Computed values

chalcopyrite ZnGeAs2 (space group I-42d); HSE03; calculated energy band gap: 0.9 eV; vs lab value: band gap = 1.15 eV
L12 TiPd$_{3}$ (space group No. 221); DFT (LDA); mean carrier speed at the Fermi energy: 2.365 10⁵ m/s
ScGa$_{2}$AlO$_{6}$ (space group No. 146); revTPSS; volume: 10 Å³ per atom
RuSi (ruthenium monosilicide) (space group No. 225); DFT-PBEsol; ρ: 7.550 g cm⁻³; mean nearest-neighbour distance: 2.422 Å; a-axis lattice constant: 4.843 Å; shortest Ru–X distance (X any atom): 2.422 Å; vs lab value: RuSi (cubic): density = 8.246 g/cm³
Mg$_{3}$CdZn$_{2}$O$_{6}$ (space group No. 8), uniaxially strained by +3% along [010]; DFT-PBEsol; a-axis lattice constant: 17.11 Å; b: 3.406 Å; lattice parameter c: 5.191 Å; ρ: 4.524 g cm⁻³; mean nearest-neighbour distance: 1.988 Å; shortest Zn nearest-neighbour distance: 1.967 Å
Pd (palladium); DFT-PBEsol; bulk modulus K: 208 GPa; vs lab value: bulk modulus = 184 GPa (fcc)
ordered W$_{0.5}$Mo$_{0.5}$S$_{2}$ (space group No. 187), uniaxially strained by +3.6% along [0001]; PBE+D3(BJ); volume: 18 Å³ per atom
SiO2 (space group P6222), +1% biaxial strain in the (11-20) plane; DFT (r2SCAN); strain energy E$_{s}$: 1.705 meV/atom; average of the two in-plane principal stresses (tension taken as positive): 2.229 GPa
BaO$_{2}$ (barium dioxide) (space group No. 63); revPBE; calculated lowest direct bandgap: 2.956 eV
TiSiO$_{4}$ (titanium orthosilicate) (space group No. 5), (001) biaxial strain, ε = -1%; CHGNet 0.3.0 (machine-learned potential); strain energy E$_{s}$: 1.115 meV/atom; average of the two in-plane principal stresses (tension taken as positive): -0.760 GPa
Sc$_{2}$InAl$_{2}$N$_{5}$ (space group No. 166); DFT (LDA); hole conductivity effective mass (directional harmonic mean): 0.623 m₀
ordered Zr$_{0.5}$Hf$_{0.5}$N (space group No. 123); DFT-PBEsol (remark: without LO-TO splitting); highest-frequency Γ mode without LO–TO splitting: 526 1/cm
La$_{2}$MnAlO$_{6}$ (space group No. 123); MACE-MPA-0 (machine-learned potential); minimum optical phonon frequency ω$_{min}$ at the Γ point (imaginary modes negative): 49.19 1/cm
SnGeSb$_{4}$Te$_{8}$, atomically thin sheet; hybrid DFT (HSE06) (remark: doubtful: the k-points may have missed a band edge, or a crossing of bands); calculated energy band gap: 0.3 eV
ordered In$_{0.25}$Ga$_{0.75}$Te (space group No. 156); HSE06@PBE; calculated energy band gap: 0.6 eV
MgNiO$_{2}$ (space group No. 12), (001) biaxial strain, ε = +1.5%; PET-OMat-S (machine-learned potential); strain energy E$_{s}$: 4.283 meV/atom; average of the two in-plane principal stresses (tension taken as positive): 4.705 GPa